## (110) surface of molybdenum carrying 0.9 F per nm² on the terrace, etch step *Mo + *F → MoF(g) (the Mo is an adatom, and takes F from the terrace), cell area 1.12 nm²
r²SCAN+rVV10 results
remark: not checked against measurements; the open-shell product is less sure
ΔE to the separated products: 5.04 eV
desorption energy (E$_{des}$) of the gas-phase product: 4.85 eV
product desorption energy from the most stable adsorption geometry found: 5.16 eV

## (0001) surface of ruthenium carrying 4.0 Cl per nm² on the terrace, etch step *RuCl2 + *Cl → RuCl3(g) (the Ru is an adatom, and takes Cl from the terrace), cell area 1.01 nm²
rev-vdW-DF2//r²SCAN+rVV10 results
remark: not checked against measurements; other bonds change too
ΔE$_{rxn}$ before desorption of the products: 0.40 eV